diamond cubic silicon (Fd-3m), Sb_Si–Pt_Si pair, charge 0, spin 1/2, about Cs symmetry, nucleus: Pt with 3 Si at 2.30 to 2.33 Å and 1 Sb at 2.55 Å, part of the defect and with the most spin
functional: PBEsol on HSE06 geometries
remark: transition-metal guests' couplings missed their lab check; much of the isotropic part may be the PAW potential's error; the orbital term is left out, and may be large
¹⁹⁵Pt isotropic hyperfine constant: -86.9 MHz